{"formula": "FrICl₂", "sg": "No. 166", "case": "(112̄0) surface plane, 9.5 Å thick film", "xc": "PBEsol", "ionisation energy [eV]": 5.75}
{"formula": "η-AuSn4", "sg": "Ccce", "case": "(010) surface, 17.6 Å film", "xc": "HSE06", "remark": "doubtful: it includes the strain energy of another functional's geometry", "γ_surf [J/m2]": 0.45}
{"formula": "GaGe₂Bi", "sg": "No. 122", "case": "arsenic atom occupying a germanium lattice site, 1 in every 16 substituted", "xc": "HISS", "electronic density of states near the Fermi level (within about 0.4 eV) [states/eV per atom]": 0.143}
{"formula": "Sr₂Mg₄Sn₃Ge", "sg": "No. 21", "case": "arsenic atom occupying a tin lattice site (4-fold site), 1 in every 9 substituted", "xc": "r2SCAN", "remark": "doubtful: it includes the strain energy of another functional's geometry", "ΔE_sub [eV]": -0.92}
{"formula": "BaLa₂FeS₅", "sg": "No. 140", "case": "aluminum atom occupying an iron lattice site, 1 in every 4 substituted", "xc": "r2SCAN", "length of lattice vector a [Å]": 7.999, "c-axis length [Å]": 13.59, "mean dopant-site bond length (CN = 4) [Å]": 2.216, "change in average atomic volume [%]": 0.248}
{"formula": "Sc2NO", "sg": "C2/c", "case": "(001) surface, 4.4 Å film", "xc": "PBEsol", "γ_surf [J/m2]": 1.39}
{"formula": "indium arsenide", "case": "manganese atom occupying an indium lattice site, 6.25% Mn doping", "xc": "r2SCAN+rVV10", "max. atomic spin moment ms [μ_B]": 4.108}
{"formula": "Rb₃RhClF₅", "sg": "No. 8", "xc": "LDA", "remark": "doubtful: it includes the strain energy of another functional's geometry", "energy relative to the composition-weighted average of Rb₃RhCl₆ and Rb₃RhF₆ in their P3̄m1 forms [meV atom⁻¹]": 6.312}
{"formula": "cobalt(III) chloride", "sg": "No. 148", "case": "freestanding sheet, number of layers: 2", "xc": "MVS", "electron affinity [eV]": 5.71}
{"formula": "hexagonal GaTe", "sg": "P63/mmc", "case": "Pd substituting for Ga, 1 in 16", "xc": "rVV10", "electronic density of states near the Fermi level (within about 0.4 eV) [states/eV per atom]": 0.171}
{"formula": "Rb2ThPbS4", "sg": "P2/m", "case": "Sn substituting for Pb, 1 in 4", "xc": "r2SCAN+rVV10+SOC", "computed largest Eg near the Fermi energy [eV]": 1.787, "computed E_gap (HOMO-LUMO) [eV]": 1.787}
{"formula": "V5Sb4", "sg": "I4/m", "xc": "PET-OMat-S (machine-learned potential)", "atomic volume [Å³/atom]": 18.8}